First-principles data

[DFT (r2SCAN)] ZnEuGe [No. 194]: mean interband ε2 from 800 to 2500 nm = 13